DFT results

When Sc2MgNb (Cmmm) is calculated with r²SCAN, the mean Bader charge (Sc) is 1.04 e, the mean Bader charge (Mg) is -0.50 e and the mean Bader charge (Nb) is -1.58 e. When Sr3Rh4Sn13 (Pm-3n) is calculated with r²SCAN, the electrons per atom (filled shells, Rh 4d) is 8.5, the band centre from the Fermi level (filled shells, Rh 4d) is -2.72 eV, the electrons per atom (filled shells, Sn 5s) is 1.6, the band centre from the Fermi level (filled shells, Sn 5s) is -7.19 eV, the electrons per atom (filled shells, Sn 5p) is 2.6 and the band centre from the Fermi level (filled shells, Sn 5p) is -2.97 eV. We ran r²SCAN on Ca2Ni3IrSn4 (P-4m2) and found that its calculated band gap with spin-orbit coupling is 0.00 eV. When Ca6NiAg2 (P2_1/c) is calculated with r²SCAN, the states at the Fermi level is 0.54 per eV per atom. We ran r²SCAN on ZnGaAl3 (P2_1/m) and found that its states at the Fermi level is 0.37 per eV per atom. We ran r²SCAN on CaMg2Pd2As2 (R-3m) and found that its colour CIELAB (L*) is 67, its colour CIELAB (a*) is 6, its colour CIELAB (b*) is 1 and its colour CIELAB (C*) is 6. When Rb4Be3O5 (C2/c) is calculated with r²SCAN, the volume is 16 Å³/atom. We ran r²SCAN on La3Pt8Ga (R3m) and found that its plasma frequency is 2.98 eV, its rms Fermi velocity is 3.24 ×10⁵ m/s, its resistivity times mean free path is 19.8 ×10⁻¹⁶ Ω m², its lowest plasma frequency is 2.93 eV, its highest plasma frequency is 3.00 eV and its resistivity times mean free path along best axis is 19.1 ×10⁻¹⁶ Ω m².